When a single S-for-Si substitution 4.5 Å deep in the Mo/Si-terminated (110) slab of tetragonal MoSi2 is calculated with rev-vdW-DF2, the h_S above the clean-surface top atomic plane is -4.54 angstrom, the S off-centering distance is 0.07 angstrom, the minimum S–Mo interatomic distance is 2.49 angstrom, the minimum S–Si interatomic distance is 2.65 angstrom, the AIM atomic charge q_S is -0.81 e and the maximal displacement magnitude among host atoms is 0.11 angstrom.